amorphous TiNbTaOx (Ti:Nb:Ta = 47:44:9) / r2SCAN+rVV10 (remark: a learned potential made the glass) / mass per unit volume: 4.650 g cm⁻³ / elastic modulus (E): 92.8 GPa / average cation coordination number: 5.70 / mean bond distance: 1.954 Å / ΔEf: -3.05 eV/atom
amorphous Ge–Sb–Te (12 at.% Ge, 19 at.% Sb and 69 at.% Te) / r2SCAN+rVV10 (remark: a learned potential made the glass) / mass per unit volume: 5.693 g cm⁻³ / elastic modulus (E): 20.2 GPa / average atomic coordination: 2.59 / mean bond distance: 2.805 Å / ΔEf: 0.0301 eV/atom
amorphous AlHfZrOx (Al:Hf:Zr = 66:23:11) / r2SCAN with HSE06's shift (remark: a learned potential made the glass) / calculated band gap energy by the Tauc method: 5.62 eV / index of refraction at 633 nm: 1.847
amorphous Si-Al-O-N (cation ratio Si:Al = 79:21, N/(N+O) = 0.62) / r2SCAN with HSE06's shift (remark: a learned potential made the glass) / calculated band gap energy by the Tauc method: 4.96 eV / index of refraction at 633 nm: 1.854
amorphous As27Ge6Te54.9Se12.1 / r2SCAN+D3 (remark: a learned potential made the glass) / formation energy E_f: 0.0700 eV/atom
amorphous In–Ge–Te (20 at.% In, 16 at.% Ge and 64 at.% Te) / r2SCAN with HSE06's shift (remark: a learned potential made the glass) / index of refraction at 1550 nm: 4.207
amorphous SiB (atomic ratio Si:B = 95:5, 2.241 g/cc) / r2SCAN+rVV10 (remark: a learned potential made the glass) / elastic modulus (E): 115 GPa / mean bond distance: 2.338 Å / ΔEf: 0.288 eV/atom / pressure (p): -1.6 GPa
amorphous Si-Al-Ca-O-N (cation ratio Si:Al:Ca = 48:34:18, N/(N+O) = 0.31) / DFT-r2SCAN (remark: a learned potential made the glass) / static dielectric constant: 8.37
amorphous Zn67In33 oxide / DFT-r2SCAN (remark: a learned potential made the glass) / static dielectric constant: 14.0
amorphous InSiWOx (In:Si:W = 57:30:13) / r2SCAN+rVV10 (remark: a learned potential made the glass) / mass per unit volume: 5.561 g cm⁻³ / elastic modulus (E): 76.8 GPa / average cation coordination number: 5.05 / mean bond distance: 1.981 Å / ΔEf: -2.22 eV/atom
amorphous Ga–In–Te (22 at.% Ga, 5 at.% In and 73 at.% Te) / r2SCAN+rVV10 (remark: a learned potential made the glass) / mass per unit volume: 5.515 g cm⁻³ / elastic modulus (E): 24.2 GPa / average atomic coordination: 2.90 / mean bond distance: 2.732 Å / ΔEf: -0.174 eV/atom
amorphous As31Si13Se56 / r2SCAN with HSE06's shift (remark: a learned potential made the glass) / index of refraction at 1550 nm: 2.544
amorphous Si-B-O-N (cation ratio Si:B = 89:11, N/(N+O) = 0.1) / DFT-r2SCAN (remark: a learned potential made the glass) / static dielectric constant: 4.20
amorphous Ge–Sb–Te–Se (12 at.% Ge, 15 at.% Sb, 9.5 at.% Te and 63.5 at.% Se) / a learned potential / density (d): 4.673 g cm⁻³ / number density (ρN): 31.53 atoms/nm³
amorphous Ge–Te (18 at.% Ge and 82 at.% Te) / r2SCAN with HSE06's shift (remark: a learned potential made the glass) / index of refraction at 1550 nm: 4.425
amorphous TiLaZrOx (Ti:La:Zr = 37:32:31) / r2SCAN with HSE06's shift (remark: a learned potential made the glass) / calculated band gap energy by the Tauc method: 4.61 eV / index of refraction at 633 nm: 2.181
amorphous In57Zn26Sn11W6 oxide / r2SCAN+rVV10 (remark: a learned potential made the glass) / mass per unit volume: 6.668 g cm⁻³ / elastic modulus (E): 105 GPa / average cation coordination number: 5.37 / mean bond distance: 2.097 Å / ΔEf: -1.78 eV/atom
amorphous Si:H (43 at.% H, 1.873 g/cc) / DFT-r2SCAN (remark: a learned potential made the glass) / static dielectric constant: 9.38
amorphous Al-Hf-Si-Y-O-N (cation ratio Al:Hf:Si:Y = 44:24:21:11, N/(N+O) = 0.44) / r2SCAN+rVV10 (remark: a learned potential made the glass) / mass per unit volume: 5.230 g cm⁻³ / elastic modulus (E): 154 GPa / average cation coordination number: 4.77 / mean bond distance: 1.969 Å / ΔEf: -2.46 eV/atom
amorphous Ge–Si–Te–Se (50 at.% Ge, 14 at.% Si, 15 at.% Te and 21 at.% Se) / r2SCAN with HSE06's shift (remark: a learned potential made the glass; this method failed a lab check: Tauc gap, between like materials) / calculated band gap energy by the Tauc method: 0.662 eV
amorphous Hf83Al17 oxide / r2SCAN+rVV10 (remark: a learned potential made the glass) / mass per unit volume: 8.753 g cm⁻³ / elastic modulus (E): 169 GPa / average cation coordination number: 6.17 / mean bond distance: 2.068 Å / ΔEf: -3.66 eV/atom
amorphous SiAlTiBOx (Si:Al:Ti:B = 58:16:15:11) / r2SCAN with HSE06's shift (remark: a learned potential made the glass) / index of refraction at 633 nm: 1.563
amorphous SiLaTeOx (Si:La:Te = 19:11:70) / DFT-r2SCAN (remark: a learned potential made the glass) / static dielectric constant: 16.8
amorphous As–Sb–Se (7 at.% As, 27 at.% Sb and 66 at.% Se) / DFT-r2SCAN (remark: a learned potential made the glass) / static dielectric constant: 20.9